Computed values

With DFT-r2SCAN, we obtain for FeRuAu2O8 (I-4) a net magnetic moment μ of 0.12 μB per atom.
With DFT (LDA), we obtain for Fe2ZrSn2 (I4/mmm) a net magnetic moment μ of 1.05 μB per atom.
With DFT-PBEsol, we obtain for Ba3Ni2O5 (Cmmm) a net magnetic moment μ of 0.08 μB per atom.
With DFT-PBEsol, we obtain for Pd3Co2AgIn2 (R3m) a net magnetic moment μ of 0.42 μB per atom.
With DFT-r2SCAN, we obtain for Mn3AlTe6 (Pm) (P = 3 GPa) a net magnetic moment μ of 1.01 μB per atom.
Calculations on MnCoSn (Cmcm) with BEEF-vdW yield a net magnetic moment μ of 1.35 μB per atom. Measurements on MnCoSn (Ni2In type, P63/mmc) find a saturation moment per atom of 0.7 μB.
Calculations on Ce2S2Te (P-3m1) (at the lattice parameters of Lu2S2Te) with PBEsol+SOC yield a net magnetic moment μ of 0.37 μB per atom.
With DFT-r2SCAN, we obtain for Co5Al4 (I4/mmm) ((001) plane strained biaxially by -3%) a net magnetic moment μ of 0.50 μB per atom.
Calculations on NiRu (Pm-3m) (at the lattice parameters of NiCu) with DFT (LDA) yield a net magnetic moment μ of 0.00 μB per atom.
Calculations on Mn3WO6 (R-3) with DFT (LDA) (remark: not the ground state) yield a net magnetic moment μ of 1.50 μB per atom.
With DFT (LDA), we obtain for CrCo8 (I4/mmm) (remark: doubtful) a net magnetic moment μ of 0.86 μB per atom.
With DFT-r2SCAN, we obtain for B20 CrGe (P213) (under uniaxial strain of +1.5% in the [111] direction, other dimensions fixed) a net magnetic moment μ of 0.99 μB per atom.
Calculations on CuCo5 (Cmmm) (+2.25% biaxial strain in the (100) plane) with PBEsol+SOC yield a net magnetic moment μ of 1.38 μB per atom.
Calculations on TaCo6Cu (P4/mmm) (uniaxial strain ε = +3% along [001]) with vdW-DF-cx yield a net magnetic moment μ of 0.90 μB per atom.
Calculations on Mn2SbBi (R-3m) with DFT-r2SCAN yield a net magnetic moment μ of 2.03 μB per atom.
Calculations on NiTi (P31m) with DFT-PBEsol yield a net magnetic moment μ of 0.00 μB per atom.
Calculations on Ti2CoAl5 (P4/mmm) (P = 1.5 GPa) with DFT-PBEsol yield a net magnetic moment μ of 0.10 μB per atom.
With BEEF-vdW, we obtain for InCr4NiSe8 (F-43m) (uniaxial strain ε = +2.25% along [001]) (remark: doubtful) a net magnetic moment μ of 0.78 μB per atom.
Calculations on Pu2Rh2In (P4/mbm) with PBEsol+SOC yield a net magnetic moment μ of 1.75 μB per atom.
With r2SCAN+rVV10, we obtain for Sc4PtCo2Ga (R-3m) a net magnetic moment μ of 0.20 μB per atom.
With DFT-r2SCAN, we obtain for CaMn2P2 (I4/mmm) ((001)-plane biaxial strain: +1%, cell clamped out of plane) a net magnetic moment μ of 0.56 μB per atom.
With OFR2, we obtain for CsCl-type MnPd ((001) plane strained biaxially by -2.4%) (remark: not the ground state) a net magnetic moment μ of 2.24 μB per atom.
Calculations on Fe2Cr3Se8 (R3m) with DFT-PBEsol yield a net magnetic moment μ of 0.49 μB per atom.
Calculations on Co3CuNi2 (P3m1) (at the lattice parameters of Co3PtNi2) with DFT-PBEsol yield a net magnetic moment μ of 1.04 μB per atom.
With DFT-r2SCAN, we obtain for LiVPO5 (Aem2) a net magnetic moment μ of 0.12 μB per atom.
With DFT-HSE06, we obtain for AgMnTiS4 (Imma) (-3% biaxial strain in the (001) plane) a net magnetic moment μ of 0.00 μB per atom.
With DFT-r2SCAN, we obtain for Ni9GaGe2 (P4/mmm) a net magnetic moment μ of 0.12 μB per atom.
With BEEF-vdW, we obtain for FeIr2 (P-3m1) (↑↑↓ spin order) a net magnetic moment μ of 0.20 μB per atom.
Calculations on rutile VO2 (P42/mnm) (uniaxial strain ε = +2.4% along [110]) with vdW-DF-cx yield a net magnetic moment μ of 0.33 μB per atom.
Calculations on Ta2Co3NiSi4 (P-4m2) (at the lattice parameters of Hf2Co3NiSi4) with DFT-r2SCAN (remark: doubtful: the cell isn't fully relaxed) yield a net magnetic moment μ of 0.25 μB per atom.
With DFT-PBEsol, we obtain for Ti2CoAg (I4/mmm) a net magnetic moment μ of 0.13 μB per atom.
Calculations on Sr2FePtO6 (R-3) with DFT-r2SCAN yield a net magnetic moment μ of 0.60 μB per atom.